DFT results

Formula  Symmetry  Case  Theory  Remark  Result
additional rhodium atom in the amorphous Ni55W45 matrix  -  relaxed from the largest voids, mean over sites  PBEsol on r2SCAN geometries  not checked against measurements; a learned potential made the glass  solution energy (against bulk Rh) -0.27 eV
NiAl (nickel monoaluminide)  Pm-3m  F at a vacancy trap on the Ni sublattice, F next to 2 Al, including the vacancy's formation, F taken from HF with release of H2, removed Ni referred to the pure element  RPBE on rescaled r2SCAN geometries  not checked against measurements  solution energy (without zero-point energy) 2.22 eV; solution energy (with zero-point energy from r2SCAN) 2.15 eV
an extra Ge atom in hydrogenated amorphous silicon nitride (SiN:H) with 20% H  -  charge 0, mean over cells' lowest sites  PBEsol on r2SCAN geometries  not checked against measurements; the glass is a bond-switching model; the guest binds to a flaw of the glass in some cells  solution energy (against bulk Ge) 1.29 eV; solution energy (against a free Ge atom) -2.86 eV
CoSi2  Fm-3m  Al on Si's site, rich limits set by the pure elements or spontaneous vacancies, ignoring other compounds  PBEsol on r2SCAN geometries  not checked against measurements  solution energy (Co-rich, Al from bulk Al) -0.50 eV; solution energy (Si-rich, Al from bulk Al) 0.37 eV
additional lead atom in the amorphous Si3N4 matrix  -  charge +1, Fermi level at mid-gap, mean over cells' lowest sites  r2SCAN+rVV10 on r2SCAN geometries  not checked against measurements; a learned potential made the glass; charge or spin leaves the guest in some cells; the guest binds to a flaw of the glass in some cells  solution energy (against bulk Pb) 2.35 eV; solution energy (against a free Pb atom) -0.75 eV
Si4O5N2 with an amorphous structure  -  one HCl molecule, at one cell's lowest site, centred 3.09 Å from the nearest atom of the undisturbed glass, closest contact H to O 1.89 Å  r2SCAN on r2SCAN+rVV10 geometries  not checked against measurements; a learned potential made the glass; for the intact gas, which may also react with the glass  solution energy (from the free gas, negative if bound) -0.20 eV
a-SiBCN (8 at.% H, Si28B24N54C8H10 supercell)  -  one Ne atom, at one cell's lowest site, centred 3 Å from the nearest atom of the undisturbed glass, closest contact Ne to H 3.00 Å  rev-vdW-DF2 on r2SCAN+rVV10 geometries  not checked against measurements; the glass is a bond-switching model  solution energy (from the free gas, negative if bound) -0.13 eV
Cd dissolved interstitially in amorphous silicon nitride SiN:H with 20% H  -  charge +1, Fermi level at mid-gap, mean over cells' lowest sites  DD-PBE0 on r2SCAN geometries  not checked against measurements; the glass is a bond-switching model; the guest binds to a flaw of the glass in some cells  solution energy (against a free Cd atom) 1.19 eV
SiO2 (amorphous, densified)  -  one Cl2 molecule, at one cell's lowest site, centred 2.53 Å from the nearest atom of the undisturbed glass, closest contact Cl to O 2.89 Å  r2SCAN+rVV10  not checked against measurements; the glass is a bond-switching model; for the intact gas, which may also react with the glass  solution energy (from the free gas, negative if bound) -0.20 eV; zero-point correction to the solution energy 0.04 eV
an extra Al atom in hydrogenated amorphous silicon nitride (SiN:H) with 20% H  -  charge +1, Fermi level at mid-gap, mean over cells' lowest sites  PBEsol on r2SCAN geometries  not checked against measurements; the glass is a bond-switching model; the guest binds to a flaw of the glass in some cells  solution energy (against bulk Al) -0.59 eV; solution energy (against a free Al atom) -4.40 eV
Sn dissolved interstitially in amorphous silicon nitride SiN:H with 20% H  -  charge +3, Fermi level at mid-gap, mean over cells' lowest sites  DD-PBE0 on r2SCAN geometries  not checked against measurements; the glass is a bond-switching model; charge or spin leaves the guest in some cells; the guest binds to a flaw of the glass in some cells  solution energy (against a free Sn atom) 2.29 eV
extra molybdenum atom in fluorosilicate glass (SiOF) with F content of 7%  -  charge +3, Fermi level at mid-gap, mean over cells' lowest sites  HSE06 on r2SCAN geometries  not checked against measurements; the glass is a bond-switching model  solution energy (against a free Mo atom) 2.32 eV
TiN (titanium nitride)  Fm-3m  Na substitutional on Ti, rich limits set by the pure elements or spontaneous vacancies, ignoring other compounds  RPBE on r2SCAN geometries  not checked against measurements  solution energy (Ti-rich, Na from bulk Na) 2.03 eV; solution energy (N-rich, Na from bulk Na) 0.26 eV
fluorinated silicate glass (SiOF) containing 7 at.% F (Si36F8O68 cell)  -  one Ar atom, at one cell's lowest site, centred 3.44 Å from the nearest atom of the undisturbed glass, closest contact Ar to O 3.45 Å  r2SCAN+rVV10  not checked against measurements; the glass is a bond-switching model  solution energy (from the free gas, negative if bound) -0.24 eV; zero-point correction to the solution energy 0.01 eV
additional molybdenum atom in the amorphous La2O3 matrix  -  charge +2, Fermi level at mid-gap, mean over cells' lowest sites  PBEsol on r2SCAN geometries  not checked against measurements; a learned potential made the glass; charge or spin leaves the guest in some cells; the glass settled further in some cells; this method may prefer other sites  solution energy (against bulk Mo) 1.94 eV; solution energy (against a free Mo atom) -5.18 eV
TiTaN2  I41/amd  Ru substitutional on N, an ordered alloy  DFT-r2SCAN  not checked against measurements  solution energy (against bulk Ru and N2) 7.10 eV